Calculated properties

According to DFT-PBEsol, Au substituting for W in hexagonal WSi2 (space group P6222) (1 in 9) has a substitution energy of 3.95 eV.

According to SevenNet-l3i5 (machine-learned potential), oxygen replacing carbon (O_C) (next to 2 Hf and 4 Zr) in HfZr6C2N5 (space group Imm2) (1 out of 4) has a substitution energy of -2.98 eV.